Simulation summary

Calculations on a freestanding [110]-oriented nanowire, 0.82 nm in diameter, of MoSi2 (space group I4/mmm) (18 atoms per repeat, as Mo6Si12) with DFT-r2SCAN yield a fraction of bulk bonds broken in the ideal cut (bond cutoff 3.13 Å) of 31 % and an undercoordinated atom fraction (as cut, before relaxation) of 89 %.